compound, case, functional, remark, excess normal force per unit width per face along the 5.01 Å cell edge (positive in tension) [N/m], excess stress per surface transverse to the 5.01 Å cell edge (positive values tensile) [N/m], magnitude of the excess stress σ_xy per face (x along the 5.01 Å cell edge) [N/m]
unsupported (101) nanosheet comprising 8 cationic layers of orthorhombic Pca21-HfO₂, "top and bottom surfaces each losing 1 O per 36 Å² cell and gaining 2 Cl per O lost, polar direction c", r2SCAN+rVV10, not checked against measurements; includes the effect of the field from its faces' net charge; it may have no barrier to the lower form; only metastable, -2.48, 0.88, 0.64